{"formula": "interstitial B at the (103)[010] symmetric tilt grain boundary in C11b MoSi2", "case": "one solute atom per 0.99 nm²", "xc": "GGA-PBEsol", "remark": "not checked against measurements", "E_seg at the most stable site, relative to a bulk MoSi2 interstitial site (negative = bound) [eV]": -0.56}
{"formula": "interstitial H at the coincidence interface of tetragonal MoSi2(110) with O-terminated α-quartz SiO2(0001)", "case": "most stable interstitial site, one solute atom per 1.59 nm², matched at 9:7 surface cells, rotated by 19°, SiO2 strained by 4.4% and 4%", "xc": "r²SCAN", "remark": "not checked against measurements; an idealized interface, with no sites tried inside the SiO2; the partner has distorted", "energy of the segregated solute minus that of the solute at an interstitial site in bulk MoSi2 [eV]": -1.89}